Computed values

formula; space group; case; theory; remark; work function [eV]
Mn8Si (1 1 0) surface; I4/mmm; 20.8 Å film; DFT (PBEsol); doubtful; 4.83